Computed values

Task: estimate the derived from a search for surface states (r²SCAN) result for Cl2 N2 O4 Pd1 Rb2 (Cmce, orthorhombic).
Answer: bulk bandgap retention at the surface with a semilocal functional 95 %